Calculated properties

Crystal & System & Method & Remark & Result \\
\hline
hydroxylated α-Al2O3(1-102), with 4.1 terminal OH and 4.1 bridging OH per nm² & C atom (bonded to 3 H and C) of intact adsorbed EtOH, coverage 0.82 per nm² & r²SCAN ΔSCF on r²SCAN+rVV10 geometries & not checked against measurements & core-level C 1s binding-energy shift (relative to C bonded to 3 H and C in gaseous EtOH) -0.40 eV; initial-state part of the C 1s shift (relative to C bonded to 3 H and C in gaseous EtOH) 0.62 eV; final-state (screening) part of the C 1s shift (relative to C bonded to 3 H and C in gaseous EtOH) -1.02 eV \\
clean RuAl(110) surface & C atom (bonded to H and 2 C) of intact adsorbed NiCp2, adsorption density 1.00 nm⁻² & r²SCAN ΔSCF on r²SCAN+rVV10 geometries & not checked against measurements; partly dissociated, with a bond stretched by over 18% & core-level C 1s binding-energy shift (relative to C bonded to 4 H in gaseous CH4, after adding the adsorbate-free surface's work function) -2.56 eV; initial-state part of the C 1s shift (relative to C bonded to 4 H in gaseous CH4, after adding the adsorbate-free surface's work function) 1.84 eV; final-state (screening) part of the C 1s shift (relative to C bonded to 4 H in gaseous CH4, after adding the adsorbate-free surface's work function) -4.40 eV \\
low-cristobalite SiO2 (101) facet carrying trimethylsilyloxy groups at 2.4/nm² and OH at 2.4/nm² & C atom (in a molecule with no bond to the surface; bonded to 2 H, C and Zn; one of 2 alike) of intact adsorbed ZnEt2, adsorption density 0.61 nm⁻² & r²SCAN ΔSCF on r²SCAN+rVV10 geometries & not checked against measurements; one of several forms of this termination & core-level C 1s binding-energy shift (relative to C bonded to 2 H, C and Zn in gaseous ZnEt2) -1.25 eV; initial-state part of the C 1s shift (relative to C bonded to 2 H, C and Zn in gaseous ZnEt2) -0.38 eV; final-state (screening) part of the C 1s shift (relative to C bonded to 2 H, C and Zn in gaseous ZnEt2) -0.87 eV \\
bare Cu(111) & C atom (bonded to 3 H and Si; one of 3 alike) of intact adsorbed SiMe3(OH), coverage 1.14 per nm² & RPBE ΔSCF on r²SCAN+rVV10 geometries & not checked against measurements; the hole is probably overscreened in this small cell & core-level C 1s binding-energy shift (relative to C bonded to 3 H and Si in gaseous SiMe3(OH), after adding the adsorbate-free surface's work function) -0.89 eV \\
a-Ta2O5 with OH coverage of 4.7 nm⁻² & C atom (in C9H24N3Zr; bonded to 3 H and N; one of 3 alike) of the adsorbed product of the step O-H* + Zr(NEtMe)4 → O-Zr(NEtMe)3* + HNEtMe, adsorption density 0.79 nm⁻² & r²SCAN ΔSCF on r²SCAN+rVV10 geometries & not checked against measurements; one small patch, and a learned potential made the glass; the surface is metastable, as it has a lower form; the product may have lower forms & core-level C 1s binding-energy shift (relative to C bonded to 3 H and N in gaseous Zr(NEtMe)4, a mean over 4 such atoms) -0.56 eV; initial-state part of the C 1s shift (relative to C bonded to 3 H and N in gaseous Zr(NEtMe)4, a mean over 4 such atoms) 0.15 eV; final-state (screening) part of the C 1s shift (relative to C bonded to 3 H and N in gaseous Zr(NEtMe)4, a mean over 4 such atoms) -0.71 eV \\
clean TiN(100) surface & C atom (in C3H8N; bonded to 3 H and N) of the adsorbed product of the step Hf(NEtMe)4 → Hf(NEtMe)3* + NEtMe*, adsorption density 0.86 nm⁻² & r²SCAN ΔSCF on r²SCAN+rVV10 geometries & not checked against measurements; the product may have lower forms; the hole is probably overscreened in this small cell & core-level C 1s binding-energy shift (relative to C bonded to 3 H and N in gaseous Hf(NEtMe)4, a mean over 4 such atoms, after adding the adsorbate-free surface's work function) -1.83 eV; final-state (screening) part of the C 1s shift (relative to C bonded to 3 H and N in gaseous Hf(NEtMe)4, a mean over 4 such atoms, after adding the adsorbate-free surface's work function) -1.81 eV \\
C-type (bixbyite) Y2O3(111) without adsorbates & C atom (in C5HF6O2; bonded to H and 2 C) of reacted hexafluoroacetylacetone (enol) (split into C5HF6O2 (on Y) and H (on O)), adsorption density 0.52 nm⁻² & HSE06 ΔSCF on r²SCAN+rVV10 geometries & not checked against measurements; other products may be lower; less sure, as electrons probably drifted into a level that the hole pulls down & core-level C 1s binding-energy shift (relative to C bonded to H and 2 C in gaseous Hhfac) -1.39 eV \\
adsorbate-free Pt (111) facet & C atom (in C2H5; bonded to 3 H and C; one of 2 alike) of reacted AlEt3 (split into C2H5Al (on Pt) and 2 × C2H5 (on Pt)), adsorption density 0.94 nm⁻² & PBEsol ΔSCF on r²SCAN+rVV10 geometries & not checked against measurements; other products may be lower & core-level C 1s binding-energy shift (relative to C bonded to 3 H and C in gaseous AlEt3, after adding the adsorbate-free surface's work function) -0.91 eV \\